When MgGa2SSe3 in P1 (uniaxial strain ε = +1% along [001]) is calculated with DFT-HSE06, the unit cell dimension a is 5.665 Å, the lattice parameter b is 5.733 Å, the unit cell dimension c is 6.731 Å, the density is 4.108 g/cm^3, the average nearest-neighbour interatomic distance is 2.373 Å and the largest Ga–ligand distance in the first coordination shell is 2.423 Å.